Within DFT-HSE06, a P substitutional on S (4-fold site) in NaAsS2 in Cc, #9 (sublattice concentration 1/16) (remark: doubtful: it includes the strain energy of another functional's geometry) is found to have a substitution energy of 1.73 eV.
Within DFT-HSE06, a Sb substitutional on Hf in Hf3Zn3N in Fd-3m, #227 (sublattice concentration 1/12) is found to have a substitution energy of 2.53 eV.
A Pb substitutional on Pt (next to 4 Co, 4 Ni and 4 Pt) in CoPt2Ni2 in I4mm, #107 (sublattice concentration 1/10) was studied in DFT-r2SCAN, where its substitution energy equals 1.21 eV.
A Cl substitutional on Se in CdZnSSe in Pmn21, #31 (sublattice concentration 1/8) was studied in PET-OMat-S+D3(BJ) (machine-learned potential), where its substitution energy equals 0.08 eV.
Within DFT-r2SCAN, a W substitutional on Ta in Ta2RuCo5 in Cmmm, #65 (sublattice concentration 1/8) is found to have a substitution energy of 0.67 eV.
Within DFT-r2SCAN, Ti substituting for W in Co2WSi2 in I4/mmm (1 in 5) is found to have a substitution energy of -2.72 eV.
An Au substitutional on Pt in Pt2CuAl2 in P4/mbm, #127 (sublattice concentration 1/12) was studied in DFT-HSE06 (remark: doubtful: it includes the strain energy of another functional's geometry), where its substitution energy equals 1.77 eV.
An As substitutional on Te in PbCd3Se3Te in Pmm2, #25 (sublattice concentration 1/4) was studied in DFT-PBEsol, where its substitution energy equals 1.36 eV.